Calculated properties

With r2SCAN, we obtain for a neutral zinc monovacancy (V_Zn) (site 1 of 2) in Zn4Pt5Zr (P4/mmm, No. 123) (40-atom cell) an average outward displacement of the defect's nearest neighbors of -0.042 Å and a max. displacement of host atoms of 0.152 Å.

With r2SCAN, we obtain for a neutral antimony-on-vanadium antisite (Sb_V) in Pd6VSb (P4/mmm, No. 123) (32-atom cell) an average outward displacement of the defect's nearest neighbors of 0.047 Å and a max. displacement of host atoms of 0.062 Å.

With r2SCAN, we obtain for a neutral platinum-on-yttrium antisite (Pt_Y) in Ag2PtY (I4/mmm, No. 139) (36-atom cell) an average outward displacement of the defect's nearest neighbors of -0.071 Å and a max. displacement of host atoms of 0.101 Å.

Calculations on a neutral gallium monovacancy (V_Ga) (site 2 of 2) in AlGa4InSb6 (Cm, No. 8) (36-atom cell) with r2SCAN yield an average outward displacement of the defect's nearest neighbors of -0.258 Å and a max. displacement of host atoms of 0.286 Å.

With r2SCAN+D3(BJ), we obtain for a neutral Ge vacancy (site 2 of 2) in Ge3SiC4 (P-6m2) (32-atom cell) an average outward displacement of the defect's nearest neighbors of 0.046 Å and a max. displacement of host atoms of 0.800 Å.

Calculations on a neutral tin-on-germanium antisite (Sn_Ge) (site 8 of 8) in SnGe4Si (Cm, No. 8) (36-atom cell) with PBEsol yield an average outward displacement of the defect's nearest neighbors of 0.123 Å and a max. displacement of host atoms of 0.135 Å.

Calculations on a neutral germanium monovacancy (V_Ge) (site 4 of 4) in Ge3Si2 (I-4m2, No. 119) (30-atom cell) with r2SCAN yield an average outward displacement of the defect's nearest neighbors of -0.225 Å and a max. displacement of host atoms of 0.267 Å.

Calculations on a neutral yttrium monovacancy (V_Y) in YLiPo2 (R-3m, No. 166) (28-atom cell) with r2SCAN yield an average outward displacement of the defect's nearest neighbors of -0.057 Å and a max. displacement of host atoms of 0.081 Å.

With r2SCAN, we obtain for a neutral germanium-on-tin antisite (Ge_Sn) (next to 2 C) in Sn2Si6C5Ge3 (Pm, No. 6) (32-atom cell) an average outward displacement of the defect's nearest neighbors of -0.153 Å and a max. displacement of host atoms of 0.190 Å.

Calculations on a neutral yttrium monovacancy (V_Y) in NaCl-type YSe (32-atom cell) with r2SCAN yield an average outward displacement of the defect's nearest neighbors of -0.034 Å and a max. displacement of host atoms of 0.034 Å.

With r2SCAN, we obtain for a neutral gallium-on-indium antisite (Ga_In) (site 2 of 5) in Ga3In5As4Sb4 (P1, No. 1) (32-atom cell) an average outward displacement of the defect's nearest neighbors of -0.120 Å and a max. displacement of host atoms of 0.130 Å.

With r2SCAN+D3(BJ), we obtain for a neutral titanium monovacancy (V_Ti) in PtTiTe4 (P-3m1, No. 164) (24-atom cell) an average outward displacement of the defect's nearest neighbors of -0.018 Å and a max. displacement of host atoms of 0.081 Å.